DFT results

crystal & space group & method & ΔH_mix relative to ScTe3 (Cmcm) and ScS3 (Cmcm) [meV/atom] \\
\hline
ScTeS2 & P21/m & rev-vdW-DF2 & -72.86 \\